Simulation summary

Compound, Symmetry, System, Method, Remark, Result
4H-SiC, P63mc, "As on Si's site, 4H polytype, quasi-cubic (k) Si site, charge +1, no free-carrier scattering, 1e20 defects/cm³", HSE06 (partly with r2SCAN force constants) + T-matrix and Boltzmann transport, the same calculation in r2SCAN missed its lab check on dopants that give free carriers; the defect's scattering is probably a little low, mean phonon-defect scattering rate (2 THz) 0.23 ns⁻¹; mean phonon-defect scattering rate (3 THz) 1.4 ns⁻¹; mean phonon-defect scattering rate (4 THz) 6.0 ns⁻¹; mean phonon-defect scattering rate (6 THz) 96 ns⁻¹; mean phonon-defect scattering rate (8 THz) 120 ns⁻¹; mean phonon-defect scattering rate (12 THz) 51 ns⁻¹
rhombohedral indium gallium zinc oxide, R3m, "titanium dopant on an indium site, ordered approximant, net defect charge +1 e, 1×10²⁶ defects/m³, e-ph scattering omitted", PBEsol (partly with r2SCAN force constants) + T-matrix and Boltzmann transport, "the same calculation in r2SCAN missed its lab check on dopants that give free carriers; the defect's scattering is probably a little low; the change in the bonds probably reaches beyond the atoms calculated; the real, disordered material conducts heat much less well", mean phonon-defect scattering rate (0.5 THz) 0.012 ns⁻¹; mean phonon-defect scattering rate (1 THz) 0.18 ns⁻¹; mean phonon-defect scattering rate (1.5 THz) 1.0 ns⁻¹; mean phonon-defect scattering rate (2 THz) 3.5 ns⁻¹; mean phonon-defect scattering rate (3 THz) 30 ns⁻¹; mean phonon-defect scattering rate (4 THz) 49 ns⁻¹